We ran mBJ on rhombohedral Al4C3 (R-3m) ([0001] axis strained by +2%, remaining dimensions unchanged) and found that its calculated minimum direct band gap is 2.714 eV.